{"formula": "InGaPAs(112̄0) surface", "sg": "#156", "case": "4.1 Å thin film", "xc": "GGA-PBEsol", "remark": "doubtful: it includes the strain energy of another functional's geometry", "specific surface energy [J/m^2]": 0.5}
{"formula": "SnPtS2Se2", "sg": "C2/m", "xc": "DFT-LDA", "remark": "doubtful: it includes the strain energy of another functional's geometry", "E_f [eV per atom]": -0.4}
{"formula": "sinoite (disilicon dinitride oxide)", "case": "P-on-O substitution, with 16.7% phosphorus", "xc": "GGA-PBEsol", "total magnetization of the cell [Bohr magnetons]": 1, "highest spin magnetic moment among all atomic sites [Bohr magnetons]": 0.340}
{"formula": "ZrS₂ (zirconium disulfide)", "sg": "#14", "case": "(001) facet, 9.3 Å thin film", "xc": "PET-MAD-S 1.6+D3(BJ) (machine-learned potential)", "specific surface energy [J/m^2]": 1.1}